Simulation summary

Within r2SCAN, an O atom (bonded to 3 In; 3.77 Å from the defect) at an O vacancy holding two H (charge 0; as two H on metals; the missing O was bonded to 3 In and 1 Ga; nearest metals In at 2.1 Å, Ga at 2.2 Å, In at 2.4 Å, In at 2.4 Å and Ga at 3.7 Å) in amorphous InGaZnO_x (In/Ga/Zn molar ratio 3/2/1) (remark: such values missed their lab check; a learned potential made the glass) is found to have a C_Q (e²qQ/h) of ¹⁷O of 2.43 MHz and a η_Q of 0.45.
An O atom (bonded to 2 Ga and 1 Zn; 2.39 Å from the defect) at interstitial H (charge +1; as a hydroxyl; nearest metals Ga at 2.4 Å, Ga at 2.4 Å, Ga at 2.4 Å, Ga at 2.5 Å and Ga at 2.9 Å) in amorphous Ga-Zn oxide (Ga:Zn = 5:1) was studied in LAK on r2SCAN geometries (remark: such values missed their lab check; a learned potential made the glass), where its C_Q (e²qQ/h) of ¹⁷O equals 5.32 MHz.
Within LAK on r2SCAN geometries, an O atom (bonded to 3 Ga; 3.59 Å from the defect) at an O vacancy holding one H (charge +1; as H on metal; the missing O was bonded to 3 Ga; nearest metals Ga at 1.7 Å, Ga at 2.1 Å, Ga at 2.3 Å, Ga at 3.3 Å and Ga at 3.3 Å) in amorphous-phase Ga2O3 (remark: such values missed their lab check; a learned potential made the glass) is found to have a C_Q (e²qQ/h) of ¹⁷O of 5.42 MHz.
An O atom (bonded to 1 In, 1 Ga and 1 Zn; 3.76 Å from the defect) at interstitial H (charge +1; as a hydroxyl; nearest metals Ga at 2.3 Å, In at 2.8 Å, Ga at 3.0 Å, Zn at 3.1 Å and Ga at 3.2 Å) in amorphous InGaZnO_x (In/Ga/Zn molar ratio 1/4/1) was studied in HSE06 on r2SCAN geometries (remark: such values missed their lab check; a learned potential made the glass; includes a lasting rearrangement of the glass), where its C_Q (e²qQ/h) of ¹⁷O equals 5.51 MHz.
Within HSE06 on r2SCAN geometries, an O atom (bonded to 2 Ga and 1 Zn; 2.71 Å from the defect) at an O vacancy holding one H (charge -1; as H on metal; the missing O was bonded to 1 Ga and 3 Zn; nearest metals Zn at 1.7 Å, Zn at 1.9 Å, Ga at 2.2 Å, Zn at 2.6 Å and Ga at 3.2 Å) in amorphous Ga-Zn oxide (Ga:Zn = 1:1) (remark: such values missed their lab check; a learned potential made the glass; metals trap two of the electrons) is found to have a C_Q (e²qQ/h) of ¹⁷O of 5.51 MHz.
An O atom (bonded to 4 In; 3.30 Å from the defect) at an O vacancy (charge +2; the missing O was bonded to 4 In; nearest metals In at 2.1 Å, In at 2.4 Å, In at 2.6 Å, In at 3.1 Å and In at 3.1 Å) in In-Zn-O in the amorphous phase (In:Zn at. ratio 5:1) was studied in LAK on r2SCAN geometries (remark: such values missed their lab check; a learned potential made the glass), where its C_Q (e²qQ/h) of ¹⁷O equals -2.29 MHz.
Within LAK on r2SCAN geometries, an O atom (bonded to 3 In and 1 Zn; 3.32 Å from the defect) at an O vacancy (charge +2; the missing O was bonded to 2 In and 1 Zn; nearest metals In at 2.4 Å, Zn at 2.6 Å, In at 2.8 Å, In at 3.0 Å and In at 3.1 Å) in In-Zn-O in the amorphous phase (In:Zn at. ratio 2:1) (remark: such values missed their lab check; a learned potential made the glass; the sign means little, as η is near 1) is found to have a C_Q (e²qQ/h) of ¹⁷O of -2.23 MHz.
An O atom (of a hydroxyl; neighbours In at 2.20 Å (which has 5 O), Zn at 2.26 Å (5 O), In at 2.40 Å (6 O); H at 1.005 Å; 1.0 Å from the defect) at interstitial H (charge +1; as a hydroxyl; nearest metals In at 2.5 Å, In at 2.6 Å, Ga at 2.6 Å, Zn at 2.7 Å and In at 2.7 Å) in amorphous InGaZnO_x (In/Ga/Zn molar ratio 2/1/3) was studied in HSE06 on r2SCAN geometries (remark: such values missed their lab check; a learned potential made the glass; the sign means little, as η is near 1), where its C_Q (e²qQ/h) of ¹⁷O equals -3.49 MHz and its η_Q equals 0.90.
An O atom (bonded to 3 In and 1 Ga at 1.85 to 2.36 Å) (the lower in coupling of 2 such) in In-Ga-O in the amorphous phase (In:Ga at. ratio 2:1) (pristine structure from quench run 3) was studied in r2SCAN (remark: such values missed their lab check; a learned potential made the glass), where its C_Q (e²qQ/h) of ¹⁷O equals -2.60 MHz and its η_Q equals 0.80.
An O atom (bonded to 3 In and 1 Zn at 2.00 to 2.64 Å) in In-Zn-O in the amorphous phase (In:Zn at. ratio 1:1) (pristine structure from quench run 6) was studied in r2SCAN (remark: such values missed their lab check; a learned potential made the glass), where its C_Q (e²qQ/h) of ¹⁷O equals 1.40 MHz and its η_Q equals 0.56.
Within r2SCAN, an O atom (bonded to 1 Ga and 3 Zn; 2.82 Å from the defect) at an O vacancy holding one H (charge +1; as H on metal; the missing O was bonded to 2 Ga and 1 Zn; nearest metals Ga at 1.7 Å, Zn at 2.0 Å, Ga at 2.9 Å, Zn at 3.1 Å and Ga at 3.4 Å) in Ga-Zn-O in the amorphous phase (Ga:Zn at. ratio 1:5) (remark: such values missed their lab check; a learned potential made the glass) is found to have a C_Q (e²qQ/h) of ¹⁷O of -3.33 MHz and a η_Q of 0.22.
Within LAK on r2SCAN geometries, an O atom (bonded to 1 Ga and 2 Zn; 2.86 Å from the defect) at an O vacancy holding one H (charge +1; as H on metal; the missing O was bonded to 1 Ga and 2 Zn; nearest metals Zn at 1.8 Å, Ga at 1.8 Å, Ga at 2.8 Å, Zn at 2.9 Å and Zn at 3.4 Å) in amorphous In-Ga-Zn oxide (In:Ga:Zn = 1:3:6) (remark: such values missed their lab check; a learned potential made the glass) is found to have a C_Q (e²qQ/h) of ¹⁷O of -3.34 MHz.
Within HSE06 on r2SCAN geometries, an O atom (bonded to 2 In and 2 Ga; 2.50 Å from the defect) at an O vacancy with one H 2.1 Å away (charge -1; as H on metal; the missing O was bonded to 1 In and 3 Zn; the metals nearest to the vacant site are Zn at 1.6 Å, Zn at 1.9 Å, In at 2.0 Å, Zn at 2.7 Å and Zn at 3.3 Å) in amorphous InGaZnO_x (In/Ga/Zn molar ratio 3/1/1) (remark: such values missed their lab check; a learned potential made the glass; it may ionize in a larger cell; metals trap two of the electrons, and in HSE06 such forms are almost never as stable as charge +1) is found to have a C_Q (e²qQ/h) of ¹⁷O of 2.45 MHz.
An O atom (bonded to 1 In and 2 Ga; 3.39 Å from the defect) at interstitial H (charge +1; as a hydroxyl; nearest metals Ga at 2.5 Å, In at 2.6 Å, In at 2.7 Å, Ga at 2.9 Å and Zn at 3.0 Å) in amorphous InGaZnO_x (In/Ga/Zn molar ratio 1/1/2) was studied in r2SCAN (remark: such values missed their lab check; a learned potential made the glass), where its C_Q (e²qQ/h) of ¹⁷O equals 6.50 MHz and its η_Q equals 0.50.
Within HSE06 on r2SCAN geometries, an O atom (bonded to 3 Ga; 2.88 Å from the defect) at interstitial H (charge +1; as a hydroxyl; nearest metals Ga at 2.3 Å, Ga at 2.5 Å, In at 2.5 Å, Ga at 2.6 Å and Ga at 3.0 Å) in In-Ga-O in the amorphous phase (In:Ga at. ratio 1:5) (remark: such values missed their lab check; a learned potential made the glass) is found to have a C_Q (e²qQ/h) of ¹⁷O of 5.75 MHz.
An O atom (bonded to 1 In and 2 Ga at 1.88 to 2.13 Å) in amorphous InGaZnO_x (In/Ga/Zn molar ratio 2/3/1) (pristine structure from quench run 5) was studied in HSE06 on r2SCAN geometries (remark: such values missed their lab check; a learned potential made the glass), where its C_Q (e²qQ/h) of ¹⁷O equals 6.18 MHz.
Within HSE06 on r2SCAN geometries, an O atom (bonded to 1 Ga and 2 Zn; 2.62 Å from the defect) at an O vacancy with one H 2.2 Å away (charge -1; as H on metal; the missing O was bonded to 2 Ga and 1 Zn; the metals nearest to the vacant site are Ga at 1.2 Å, Zn at 1.9 Å, Ga at 2.4 Å, Ga at 2.7 Å and Zn at 3.1 Å) in Ga-Zn-O in the amorphous phase (Ga:Zn at. ratio 2:1) (remark: such values missed their lab check; a learned potential made the glass; metals trap two of the electrons) is found to have a C_Q (e²qQ/h) of ¹⁷O of 6.17 MHz.
An O atom (bonded to 1 In, 1 Ga and 2 Zn; 3.06 Å from the defect) at interstitial H (charge +1; as a hydroxyl; nearest metals Ga at 2.5 Å, In at 2.7 Å, Ga at 2.9 Å, In at 3.1 Å and Zn at 3.1 Å) in InGaZnO4 quenched into the amorphous state at 3 K ps⁻¹ was studied in LAK on r2SCAN geometries (remark: such values missed their lab check; a learned potential made the glass), where its C_Q (e²qQ/h) of ¹⁷O equals -2.31 MHz.
An O atom (bonded to 1 In and 2 Ga; 3.33 Å from the defect) at an O vacancy (charge 0; the missing O was bonded to 1 In and 3 Ga; nearest metals Ga at 1.6 Å, Ga at 1.7 Å, Ga at 2.3 Å, In at 2.7 Å and Ga at 3.2 Å) in amorphous In-Ga oxide (In:Ga = 1:2) was studied in HSE06 on r2SCAN geometries (remark: such values missed their lab check; a learned potential made the glass), where its C_Q (e²qQ/h) of ¹⁷O equals 5.25 MHz.
An O atom (bonded to 3 In; 2.96 Å from the defect) at an O vacancy with one H 3.6 Å away (charge -1; as H on metal; the missing O was bonded to 3 In and 1 Ga; the metals nearest to the vacant site are Ga at 1.3 Å, In at 1.7 Å, In at 2.6 Å, In at 2.6 Å and In at 3.7 Å) in amorphous In-Ga oxide (In:Ga = 3:1) was studied in HSE06 on r2SCAN geometries (remark: such values missed their lab check; a learned potential made the glass; metals trap two of the electrons, and in HSE06 such forms are almost never as stable as charge +1), where its C_Q (e²qQ/h) of ¹⁷O equals 5.02 MHz.
Within r2SCAN, an O atom (neighbours Ga at 1.88 Å (which has 3 O), Zn at 1.89 Å (4 O), In at 2.12 Å (5 O); 3.48 Å from the defect) at an O vacancy holding one H (charge -1; as H on metal; the missing O was bonded to 1 In and 2 Ga; nearest metals Ga at 1.7 Å, Ga at 2.1 Å, Ga at 2.5 Å, In at 3.2 Å and In at 3.4 Å) in amorphous InGaZnO_x (In/Ga/Zn molar ratio 1/2/1) (remark: such values missed their lab check; a learned potential made the glass; metals trap two of the electrons, and in HSE06 such forms are almost never as stable as charge +1; includes a lasting rearrangement of the glass) is found to have a C_Q (e²qQ/h) of ¹⁷O of 4.67 MHz and a η_Q of 0.33.
An O atom (bonded to 1 In and 2 Ga at 1.86 to 2.09 Å) in In-Ga-O in the amorphous phase (In:Ga at. ratio 1:1) (pristine structure from quench run 8) was studied in r2SCAN (remark: such values missed their lab check; a learned potential made the glass), where its C_Q (e²qQ/h) of ¹⁷O equals 5.81 MHz and its η_Q equals 0.05.
An O atom (bonded to 1 In and 3 Zn; 2.99 Å from the defect) at an O vacancy holding one H (charge -1; as H on metal; the missing O was bonded to 2 In and 2 Zn; nearest metals Zn at 2.1 Å, In at 2.2 Å, In at 2.3 Å, Zn at 2.8 Å and Zn at 3.0 Å) in In-Zn-O in the amorphous phase (In:Zn at. ratio 1:3) was studied in r2SCAN (remark: such values missed their lab check; a learned potential made the glass; it may ionize in a larger cell; metals trap two of the electrons, and in HSE06 such forms are almost never as stable as charge +1), where its C_Q (e²qQ/h) of ¹⁷O equals -2.21 MHz and its η_Q equals 0.20.
An O atom (neighbours Zn at 1.98 Å (which has 4 O), Zn at 2.04 Å (4 O), In at 2.18 Å (5 O), In at 2.26 Å (5 O); 2.41 Å from the defect) at an O vacancy (charge +2; the missing O was bonded to 2 In and 1 Zn; nearest metals Zn at 2.2 Å, In at 2.6 Å, In at 2.6 Å, Zn at 2.9 Å and In at 3.1 Å) in amorphous In-Ga-Zn oxide (In:Ga:Zn = 3:1:2) was studied in r2SCAN (remark: such values missed their lab check; a learned potential made the glass; the sign means little, as η is near 1), where its C_Q (e²qQ/h) of ¹⁷O equals 1.07 MHz and its η_Q equals 0.97.
Within LAK on r2SCAN geometries, an O atom (bonded to 2 In and 1 Zn; to 2 In, 1 Ga and 1 Zn without the defect; 3.31 Å from the defect) at an O vacancy (charge 0; the missing O was bonded to 2 In, 1 Ga and 1 Zn; nearest metals Zn at 1.5 Å, Ga at 1.6 Å, In at 2.7 Å, In at 2.7 Å and Zn at 3.2 Å) in amorphous In-Ga-Zn oxide (In:Ga:Zn = 2:1:2) (remark: such values missed their lab check; a learned potential made the glass) is found to have a C_Q (e²qQ/h) of ¹⁷O of -3.35 MHz.
An O atom (bonded to 4 In; 2.81 Å from the defect) at interstitial H (charge -1; as a hydroxyl; nearest metals In at 2.5 Å, In at 2.6 Å, In at 2.8 Å, In at 2.8 Å and In at 3.0 Å) in amorphous-phase In2O3 was studied in r2SCAN (remark: such values missed their lab check; a learned potential made the glass; it may ionize in a larger cell; metals trap two of the electrons, and in HSE06 such forms are almost never as stable as charge +1; includes a lasting rearrangement of the glass), where its C_Q (e²qQ/h) of ¹⁷O equals 1.52 MHz and its η_Q equals 0.89.